Task: estimate the DFT (PBEsol) result for D022 InPd3 (at 5 GPa).
Answer: atomic volume 15 Å³ per atom